r2SCAN+rVV10 gives an inhibitor layer of chlorotrimethylsilane (bound by SiMe3Cl + H* → SiC3H9* + HCl) on a-Si3N4 with 4.3 NH2/nm² and 4.3 NH/nm² (surface cell area 1.16 nm², 0.9 molecules nm⁻²) (remark: one patch of a glass that a learned potential made; the slab has a lower form; this layer may not form) a slab E_HOMO (vacuum level = 0) of -4.75 eV and an E_LUMO of the slab relative to E_vac of -0.93 eV.
r2SCAN+rVV10 gives the etch step (*Si)GeCl3 → *SiCl + GeCl2(g) (GeCl2 leaving) on Si(111), with one H on each top Si atom (1.15 nm² cell) (remark: its k-points omit Γ, so the gap may be too wide) an E_HOMO (slab, before reaction, vs. vacuum) of -5.73 eV, a slab conduction band minimum (CBM) including surface states, relative to vacuum, before reaction of -4.30 eV and a vacuum-referenced energy of the slab's highest occupied state after reaction and desorption of any volatile product of -5.25 eV.
r2SCAN+rVV10 predicts that an inhibitor layer of benzotriazole (bound by benzotriazole + OH* → C6H4N3* + H2O) on amorphous HfO2 surface bearing 6.7 OH groups per nm² (surface cell area 1.19 nm², 0.8 molecules nm⁻²) (remark: one patch of a glass that a learned potential made) has a slab E_HOMO (vacuum level = 0) of -5.87 eV and an E_LUMO of the slab relative to E_vac of -2.35 eV.
r2SCAN+rVV10 gives the etch step (*O)3Si(OH) + HF(g) + HF(g) → (*O)2SiF(OH) + *OH + HF(g) (HF breaking the Si-O back bond, with a second HF as the proton's relay) on amorphous SiO2 with a surface concentration of 1.4 free –OH sites/nm² (reacting Si initially has O nearest neighbors at 1.62, 1.63, 1.65 and 1.66 Å and loses its bond to the one at 1.66 Å, 1.45 nm² cell) (remark: one patch of a glass that a learned potential made; one site of one small amorphous model; the surface is metastable, as it has a lower form) an E_HOMO (slab, before reaction, vs. vacuum) of -8.00 eV, a slab conduction band minimum (CBM) including surface states, relative to vacuum, before reaction of -2.22 eV and a Δμ⊥ per cell (initial surface → TS, outward positive) of 0.24 e Å.